Calculated properties

Cs2Sn2S5 [P-43m]
functional: an independent-particle absorption spectrum (r2SCAN+rVV10, shifted to HSE06's gap)
birefringence at 589 nm: 0.000
refractive index at 589 nm: 2.04
calculated height of the onset of absorption above the band gap: 0.20 eV

Th₂SiAs [P4/mmm]
functional: r²SCAN
volume: 27.5 Å³ per atom

TiGeO₄ [P2₁2₁2]
functional: GGA-PBEsol
volume: 9.7 Å³ per atom

MgTa₂O₃N₂ [C2/m]
functional: r²SCAN
calculated Kane energy of the transition across the least direct gap: 0.60 eV